- orthorhombic BaCuAs2 (Cmcm, no. 63), (001) plane strained biaxially by -1.5%, remaining dimensions unchanged: r2SCAN density of states within about 0.2 eV of the Fermi level 0.311 states/eV per atom, mean in-plane stress, positive in tension -2.341 GPa
- tetragonal Zr3AuZn2 (P4mm, no. 99): PBEsol+SOC density of states within about 0.2 eV of the Fermi level 0.492 states/eV per atom
- hexagonal V4ZnAlC2 (P-6m2, no. 187), in the V4AuAlC2 lattice: WC density of states within about 0.2 eV of the Fermi level 0.585 states/eV per atom
- orthorhombic OsNi5 (Cmmm, no. 65): r2SCAN+rVV10 density of states within about 0.2 eV of the Fermi level 1.300 states/eV per atom
- Y2RuSi (Amm2): WC density of states within about 0.2 eV of the Fermi level 0.620 states/eV per atom, mean Fermi velocity 3.020 10⁵ m/s
- α′-Ag3In: HISS density of states within about 0.2 eV of the Fermi level 0.233 states/eV per atom, mean Fermi velocity 14.95 10⁵ m/s
- orthorhombic TaPd2 (Immm, no. 71), uniaxial strain ε = -0.75% along [001]: HSE06 density of states within about 0.2 eV of the Fermi level 0.454 states/eV per atom, mean Fermi velocity 6.123 10⁵ m/s, energy relative to the unstrained cell 0.771 meV/atom, uniaxial stress, positive in tension -1.954 GPa
- orthorhombic ZrAuLi2 (Pmm2, no. 25): rMGGAC density of states within about 0.2 eV of the Fermi level 0.558 states/eV per atom, mean Fermi velocity 4.185 10⁵ m/s